transition-state theory on r2SCAN+rVV10 run on clean (0001) facet of Ru, reaction Ru(tmm)(CO)3 → Ru(tmm)(CO)2* + CO* (Ru(tmm)(CO)3 = tricarbonyl(trimethylenemethane)ruthenium) at a full inhibitor layer of methanesulfonic acid (bound by MeSO3H → CH3SO3* + ½ H2; 5.7 per nm²), in-plane cell area 1.57 nm², pressure of the gas 10 Pa (remark: not checked against measurements; a structure isn't fully relaxed; an inhibitor lifts off the surface, over an unknown barrier; from a constrained structure, not a true saddle; includes a rearrangement of the surface; the inhibitors move aside, over an unknown barrier; with estimated vibrations) finished: log10 of the pre-exponential factor for the reaction from the adsorbed state in s⁻¹ at 250 °C = 12.5, log10 of the surface reaction rate constant relative to the adsorbed state, k in s⁻¹, T = 250 °C = -34.1
transition-state theory on r2SCAN+rVV10 run on a-HfO2 (6.7 OH/nm²), reaction O-[C3H9Si]* + Hf(MeCp)2Me2 → O-Hf(MeCp)2Me* + [C3H9Si]Me (Hf(MeCp)2Me2 = dimethylbis(methylcyclopentadienyl)hafnium) at a full inhibitor layer of (dimethylamino)trimethylsilane (bound by SiMe3(NMe2) + H* → SiC3H9* + C2H7N; 2.5 per nm²), less one molecule per cell,, in-plane cell area 1.19 nm², pressure of the gas 10 Pa (remark: not checked against measurements; a higher saddle may lie on the way; an unconfirmed saddle; one patch of a glass that a learned potential made; with estimated vibrations) finished: log10 of the pre-exponential factor for the reaction from the adsorbed state in s⁻¹ at 250 °C = 11.6, log10 of the surface reaction rate constant relative to the adsorbed state, k in s⁻¹, T = 250 °C = -20.7
transition-state theory on r2SCAN+rVV10 run on a-Al2O3 (7.2 OH/nm²), reaction O-H* + MoOF4 → O-MoOF3* + HF at a full inhibitor layer of aniline (bound by aniline + OH* → C6H6N* + H2O; 4.5 per nm²), less one molecule per cell,, in-plane cell area 1.11 nm², pressure of the gas 10 Pa (remark: not checked against measurements; a higher saddle may lie on the way; one patch of a glass that a learned potential made; the slab has a lower form; with estimated vibrations) finished: log10 of the pre-exponential factor for the reaction from the adsorbed state in s⁻¹ at 400 °C = 13.2, log10 of the surface reaction rate constant relative to the adsorbed state, k in s⁻¹, T = 400 °C = 2.6
transition-state theory on r2SCAN+rVV10 run on amorphous Si3N4 with 4.3 NH2 and 4.3 NH per nm², reaction [CHO2]* + Hf(NMe2)4 → NMe2* + [CHO2]Hf(NMe2)3 (Hf(NMe2)4 = tetrakis(dimethylamido)hafnium) at a full inhibitor layer of HCOOH (bound by HCOOH + NH2* → CHO2* + NH3; 4.3 per nm²), 1.16 nm² cell, gas at 10 Pa (remark: not checked against measurements; an unconfirmed saddle; its edge-sharing tetrahedra may be unusually reactive; one patch of a glass that a learned potential made; other bonds change too; the slab has a lower form; with estimated vibrations) finished: log10 of the pre-exponential factor for the reaction from the adsorbed state in s⁻¹ at 250 °C = 12.3, log10 of the surface reaction rate constant relative to the adsorbed state, k in s⁻¹, T = 250 °C = 4.2
transition-state theory on r2SCAN+rVV10 run on a-SiO2 (4.1 OH/nm²), reaction O-H* + HfCp2Cl2 → O-Hf(C5H5)Cl2* + CpH (HfCp2Cl2 = dichlorobis(cyclopentadienyl)hafnium) at a full inhibitor layer of (dimethylamino)trimethylsilane (bound by SiMe3(NMe2) + H* → SiC3H9* + C2H7N; 2.8 per nm²), less one molecule per cell,, in-plane cell area 1.45 nm², pressure of the gas 10 Pa (remark: not checked against measurements; one patch of a glass that a learned potential made; the slab has a lower form; with estimated vibrations) finished: log10 of the pre-exponential factor for the reaction from the adsorbed state in s⁻¹ at 250 °C = 10.6, log10 of the surface reaction rate constant relative to the adsorbed state, k in s⁻¹, T = 250 °C = -7.7
transition-state theory on r2SCAN+rVV10 run on clean (111) facet of Cu, reaction Hf(NMe2)4 → Hf(NMe2)3* + NMe2* (Hf(NMe2)4 = tetrakis(dimethylamido)hafnium) at a full inhibitor layer of hexafluoroacetylacetone (enol) (bound by Hhfac → C5HO2F6* + ½ H2; 2.7 per nm²), less one molecule per cell,, in-plane cell area 1.48 nm², pressure of the gas 10 Pa (remark: not checked against measurements; the inhibitors move aside, over an unknown barrier; with estimated vibrations) finished: log10 of the pre-exponential factor for the reaction from the adsorbed state in s⁻¹ at 250 °C = 9.9, log10 of the surface reaction rate constant relative to the adsorbed state, k in s⁻¹, T = 250 °C = -5.4
transition-state theory on r2SCAN+rVV10 run on clean (110) facet of W, reaction Hf(MeCp)2Me(OMe) → Hf(MeCp)2(OMe)* + Me* (Hf(MeCp)2Me(OMe) = methoxo(methyl)bis(methylcyclopentadienyl)hafnium) at a full inhibitor layer of acetylacetone (enol) (bound by Hacac → C5H7O2* + ½ H2; 2.7 per nm²), in-plane cell area 1.48 nm², pressure of the gas 10 Pa (remark: not checked against measurements; a higher saddle may lie on the way; from a constrained structure, not a true saddle; the inhibitors move aside, over an unknown barrier; with estimated vibrations) finished: log10 of the pre-exponential factor for the reaction from the adsorbed state in s⁻¹ at 250 °C = 9.7, log10 of the surface reaction rate constant relative to the adsorbed state, k in s⁻¹, T = 250 °C = -16.5
transition-state theory on r2SCAN+rVV10 run on pristine (100) surface of TiN, reaction [C6H13S]* + MoCl5 → Cl* + [C6H13S]MoCl4 at a full inhibitor layer of hexanethiol (bound by HexSH → C6H13S* + ½ H2; 5.6 per nm²), less one molecule per cell,, in-plane cell area 1.78 nm², pressure of the gas 10 Pa (remark: not checked against measurements; from a constrained structure, not a true saddle; the adsorbed precursor is ionized, so this holds only at about one per cell; the products lie above the transition state; with estimated vibrations) finished: log10 of the pre-exponential factor for the reaction from the adsorbed state in s⁻¹ at 400 °C = 11.3, log10 of the surface reaction rate constant relative to the adsorbed state, k in s⁻¹, T = 400 °C = 8.3
transition-state theory on r2SCAN+rVV10 run on hydroxylated m-ZrO2(-111) with 4.5 bridging OH/nm², reaction O-[C3H9Si]* + Hf(NMe2)4 → O-Hf(NMe2)3* + [C3H9Si]NMe2 (Hf(NMe2)4 = tetrakis(dimethylamido)hafnium) at a full inhibitor layer of (dimethylamino)trimethylsilane (bound by SiMe3(NMe2) + H* → SiC3H9* + C2H7N; 3.0 per nm²), less one molecule per cell,, in-plane cell area 1.33 nm², pressure of the gas 10 Pa (remark: not checked against measurements; from a constrained structure, not a true saddle; with estimated vibrations) finished: log10 of the pre-exponential factor for the reaction from the adsorbed state in s⁻¹ at 250 °C = 13.1, log10 of the surface reaction rate constant relative to the adsorbed state, k in s⁻¹, T = 250 °C = -4.1